Q: What does PBEsol give for hexagonal LaGdNi4Ga2 in P-6m2, hexagonal?
A: The frequency of the lowest Γ-point optical mode (negative values denote imaginary frequencies) is 60.12 cm-1.